First-principles data

| compound | symmetry | case | functional | remark | result |
|---|---|---|---|---|---|
| RbYO2 | R-3m | on the lattice of RbLaO2 | LDA | - | theoretical lowest direct band-gap energy E_dir 3.102 eV |
| I6 In1 Na3 | R-3, #148 | - | r2SCAN+D3(BJ)-ATM | - | hole eff. mass (directional harmonic avg.) 0.747 m0 |
| Cd1 Mg1 S1 Se4 Te1 Zn4 | P1, #1 | - | SCAN | doubtful: it includes the strain energy of another functional's geometry | energy of mixing ΔE_mix (reference states: Mg2Zn4Se4STe and Cd2Zn4Se4STe, both in space group P1) 3.909 meV atom⁻¹ |
| Ni3 Sc2 Y1 | P4/mmm, #123 | - | LDA | - | enthalpy of formation -0.43 eV atom⁻¹ |